Formula & Space group & Method & Result \\
\hline
Ba2CaAl2P4 & C2/m, #12 & r2SCAN+rVV10 & NN Al–P separation 2.30 Å; NN Ca–P separation 2.87 Å; NN Ba–P separation 3.23 Å \\
Sr3TaO6 & P21/c & r²SCAN & NN Ta–O separation 1.98 Å; NN Sr–O separation 2.43 Å \\